SCAN run on Au2Nb3 (space group I4/mmm, no. 139) finished: density of states within about 0.4 eV of the Fermi energy = 0.621 states/eV per atom